First-principles data

r²SCAN+rVV10 gives rock-salt MgO with 4 Be for Mg in 16 formula units (one quasi-random cell, (001) film at -2% biaxial strain, space group P1) (remark: not checked against measurements) an average distance from Be to its bonded neighbors of 1.591 Å, a shortest bond distance involving beryllium of 1.538 Å, an effective coordination number of Be of 2.9, a maximum Be displacement from the ideal position of 0.91 Å, an average distance from Mg to its bonded neighbors of 2.060 Å and a shortest bond distance involving magnesium of 1.945 Å.

r²SCAN+rVV10 predicts that MgO:Be (rock salt, 12 Be_Mg in 16 f.u.) (space group I4132, fully optimized lattice, most stable atomic arrangement found) (remark: not checked against measurements; the rock-salt cell is probably only metastable; the structure is a saddle, not a minimum) has an average distance from Be to its bonded neighbors of 1.840 Å, a shortest bond distance involving beryllium of 1.789 Å, an effective coordination number of Be of 5.7, a maximum Be displacement from the ideal position of 0.10 Å, an average distance from Mg to its bonded neighbors of 1.996 Å and a shortest bond distance involving magnesium of 1.996 Å.

r²SCAN+rVV10 gives MgO:Be (rock salt, 2 Be_Mg in 16 f.u.) (one quasi-random arrangement, film strained -1% biaxially in the (001) plane, P1 structure) (remark: not checked against measurements) an average distance from Be to its bonded neighbors of 1.632 Å, a shortest bond distance involving beryllium of 1.597 Å, an effective coordination number of Be of 3, a maximum Be displacement from the ideal position of 0.75 Å, an average distance from Mg to its bonded neighbors of 2.074 Å and a shortest bond distance involving magnesium of 1.978 Å.

r²SCAN+rVV10 gives wurtzite MgO with 6 Be for Mg in 16 formula units (P1, one SQS, σij = 0) (remark: not checked against measurements; the wurtzite cell's phonons weren't tested) an average distance from Be to its bonded neighbors of 1.673 Å, an effective coordination number of Be of 3.8, an average distance from Mg to its bonded neighbors of 1.956 Å and an effective coordination number of Mg of 4.1.

r²SCAN+rVV10 predicts that a 180° ferroelectric domain wall lying in the (10-10) plane of wurtzite BeO (IDB* (zigzag) inversion domain wall, biaxial strain +2% normal to the polar axis) has a mean Be bond length inside a domain of 1.661 Å, a ⟨d(Be)⟩ at the DW of 1.655 Å and an average Be bond length in the activated state for wall propagation of 1.648 Å.